Simulation summary

crystal, symmetry, case, theory, remark, result
δ-Pd2Al3, "P-3m1, no. 164", +2% biaxial strain parallel to (11-20), DFT (PBEsol), without LO-TO splitting, top zone-centre optical mode 328 cm-1
SrAg2Se2, "P-3m1, no. 164", -, HLE16, -, me* 0.22 m_0
ZrNiCuAl, "F-43m, no. 216", -, HSE06 hybrid DFT, -, bulk modulus 148 GPa
CsAgS, "P4/nmm, no. 129", -, MACE-MPA-0 (machine-learned potential), -, formation energy from the elements -0.58 eV per atom
NiCoO2, "R-3m, no. 166", -, DFT (PBEsol), without LO-TO splitting, top zone-centre optical mode 724 cm-1
MnFe2Pd, I4/mmm, -, MACE-MPA-0 (machine-learned potential), not the ground state; doubtful: it relaxed to a cell whose proportions differ from the given one's by over 8%, bulk modulus 144 GPa
CuAlSeS, "Cc, no. 9", -, HSE06 hybrid DFT, -, formation energy from the elements -0.90 eV per atom
TiPt2Se4Te2, "P-3m1, no. 164", +1% strain applied along the [11-20] axis, DFT (PBEsol), -, mean density of states in a window of roughly ±0.2 eV centred on EF 0.374 states/eV per atom; electron spin polarization in an energy window around EF 46.95 %; largest local magnetic moment (spin contribution) 0.351 Bohr magnetons
CdSn2Se2Te, "P3m1, no. 156", -1.5% biaxial strain parallel to (0001), DFT (PBEsol), -, calculated Eg 0.00 eV
Cu3BS4, "I-42m, no. 121", -, MACE-MPA-0 (machine-learned potential), -, bulk modulus 92 GPa
PtNi3O6, "R3, no. 146", -, PBEsol+SOC, -, largest local magnetic moment (spin contribution) 1.286 Bohr magnetons; maximum absolute local orbital moment 0.082 Bohr magnetons
Na2LiAgAu2C6, C2, -, DFT (PBEsol), -, "GH 17.31 GPa; polycrystalline Young's modulus (Hill) 44.78 GPa; highest Gamma-point phonon wavenumber of the calculated cell 1985 cm-1; mixing enthalpy with respect to R32 Na2LiAg3C6 and R32 Na2LiAu3C6 -1.335 meV per atom; ν (Hill average) 0.293; speed of sound (longitudinal, polycrystalline) 3.633 km s⁻¹"
Y2H2SeS3, "Pm, no. 6", -1.5% strain applied along the [010] axis, r²SCAN+D3(BJ), -, "E_strain 1.219 meV per atom; uniaxial stress (+ tensile, − compressive) -1.202 GPa"
2H-tungsten telluride, -, +1.6% strain applied along the [0001] axis, r²SCAN+rVV10, without LO-TO splitting, top zone-centre optical mode 246 cm-1
Hg4MgSe4Te, "Imm2, no. 44", -, DFT-LDA, -, calculated Eg 0.00 eV
Zr6Cr3Ir2Pd, Cmmm, -, r2SCAN meta-GGA, -, mean density of states in a window of roughly ±0.4 eV centred on EF 0.665 states/eV per atom; electron spin polarization in an energy window around EF -40.17 %; largest local magnetic moment (spin contribution) 2.357 Bohr magnetons